Computed values

| Crystal | Case | Theory | Remark | Result |
|---|---|---|---|---|
| amorphous In-Ga-Zn-O (In:Ga:Zn = 5:1:6) | Zn atom (bonded to 4 O; 2.56 Å from the defect) at interstitial H (charge +1; as a hydroxyl; nearest metals Zn at 2.6 Å, In at 2.7 Å, In at 2.7 Å, In at 2.9 Å and Zn at 2.9 Å) | r²SCAN | such values missed their lab check; a learned potential made the glass; the sign means little, as η is near 1 | ⁶⁷Zn quadrupolar coupling constant C_Q -22.4 MHz; electric field gradient asymmetry parameter 0.96 |
| amorphous In-Zn oxide (In:Zn = 1:1) | Zn atom (bonded to 4 O at 1.97 to 2.02 Å), defect-free, quenched sample 4 | LAK on r2SCAN geometries | such values missed their lab check; a learned potential made the glass | ⁶⁷Zn quadrupolar coupling constant C_Q 32.6 MHz |
| a-In-Zn-O (cation ratio In:Zn = 1:5) | Zn atom (bonded to 4 O; 2.62 Å from the defect) at interstitial H (charge -1; as a hydroxyl; nearest metals Zn at 2.4 Å, Zn at 2.5 Å, Zn at 2.5 Å, Zn at 2.6 Å and Zn at 2.7 Å) | HSE06 on r2SCAN geometries | such values missed their lab check; a learned potential made the glass; metals trap two of the electrons, and in HSE06 such forms are almost never as stable as charge +1; includes a lasting rearrangement of the glass; the sign means little, as η is near 1 | ⁶⁷Zn quadrupolar coupling constant C_Q -13.0 MHz |
| amorphous InGaZnO4 quenched at 3 K/ps | Zn atom (bonded to 4 O; 3.16 Å from the defect) at an O vacancy (charge 0; the missing O was bonded to 2 In and 1 Ga; nearest metals Ga at 1.5 Å, In at 1.8 Å, In at 2.4 Å, Zn at 3.2 Å and Zn at 3.2 Å) | HSE06 on r2SCAN geometries | such values missed their lab check; a learned potential made the glass | ⁶⁷Zn quadrupolar coupling constant C_Q 20.7 MHz |
| a-In-Zn-O (cation ratio In:Zn = 1:3) | Zn atom (bonded to 3 O; to 4 O without the defect; 1.78 Å from the defect) at an O vacancy (charge 0; the missing O was bonded to 1 In and 3 Zn; nearest metals Zn at 1.8 Å, Zn at 1.8 Å, Zn at 1.8 Å, In at 2.2 Å and Zn at 3.1 Å) | r²SCAN | such values missed their lab check; a learned potential made the glass; includes a lasting rearrangement of the glass | ⁶⁷Zn quadrupolar coupling constant C_Q 15.8 MHz; electric field gradient asymmetry parameter 0.70 |
| amorphous In-Ga-Zn-O (In:Ga:Zn = 1:1:2) | Zn atom (bonded to 4 O; 2.30 Å from the defect) at interstitial H (charge +1; as a hydroxyl; nearest metals Zn at 2.3 Å, Zn at 2.5 Å, Ga at 2.5 Å, In at 2.9 Å and Ga at 3.0 Å) | HSE06 on r2SCAN geometries | such values missed their lab check; a learned potential made the glass; the sign means little, as η is near 1 | ⁶⁷Zn quadrupolar coupling constant C_Q 12.8 MHz |
| a-Ga-Zn-O (cation ratio Ga:Zn = 2:1) | Zn atom (bonded to 5 O at 2.00 to 2.15 Å), defect-free quenched configuration #1 | r²SCAN | such values missed their lab check; a learned potential made the glass | ⁶⁷Zn quadrupolar coupling constant C_Q 15.5 MHz; electric field gradient asymmetry parameter 0.18 |
| amorphous In-Ga-Zn oxide (In:Ga:Zn = 1:3:6) | Zn atom (bonded to 4 O; 3.62 Å from the defect) at an O vacancy holding one H (charge +1; as H on metal; the missing O was bonded to 2 Ga and 1 Zn; nearest metals Ga at 1.8 Å, Zn at 2.3 Å, Ga at 2.3 Å, Zn at 3.1 Å and Ga at 3.1 Å) | LAK on r2SCAN geometries | such values missed their lab check; a learned potential made the glass; the sign means little, as η is near 1 | ⁶⁷Zn quadrupolar coupling constant C_Q 18.7 MHz |